trigonal BrCuPb4Se4 (#156), wavelength: 248 / HSE06 / index of refraction at λ = 248 nm (HSE06) 1.48 / birefringence at 248 nm from the HSE06 band structure 0.039
tetragonal Al4GeSnTe2 (#121), wavelength: 248 / HSE06 / index of refraction at λ = 248 nm (HSE06) 2.58 / birefringence at 248 nm from the HSE06 band structure 0.130